Crystal & Space group & System & Theory & Remark & Result \\
\hline
lattice diffusion of Al in Al & - & - & r2SCAN & this method missed its lab check & formation energy of the Al vacancy 0.74 eV; formation energy of the Al self-interstitial 3.59 eV \\
hydroxylated α-Al2O3(0001), with 15.3 bridging OH per nm² & - & Ge atom (bonded to 2 H, and to O of the surface) of intact adsorbed GeH2, coverage 0.73 per nm² & PBEsol ΔSCF on r²SCAN+rVV10 geometries & its lab check passed, but had no case like this; a 3p hole stands in for the 3d one & core-level Ge 3d5/2 binding energy (from the vacuum level of the adsorbate-free surface, calibrated to one measured line) 34.03 eV \\
iron monoaluminide(100) slab & Pm$\bar{3}$m & outermost Al atom on the Al-terminated side of a relaxed Fe/Al-terminated slab, 17.0 Å thick, 1×1 surface cell, interlayer spacing 1.42 Å at the cut & r2SCAN & a lower, probably false magnetic state was set aside & outward displacement from the bulk site -0.16 Å; lateral displacement from the bulk site 0.00 Å; Bader charge 1.53 e; shortest Al-Fe distance 2.345 Å \\
La-doped monoclinic Hf$_{0.5}$Zr$_{0.5}$O$_2$ (P21/c) with La on 12.5% of cation sites and charge-compensating vacancies on 3.12% of O sites & - & polar-phase (001) in-plane lattice, ε$_∥$ = -2%, this phase in its lowest-energy epitaxial orientation, single quasirandom Hf$_{14}$Zr$_{14}$La$_4$O$_{62}$ supercell & r²SCAN+rVV10 & - & density 7.892 g/cm³; effective polar phonon frequency 323 cm-1 \\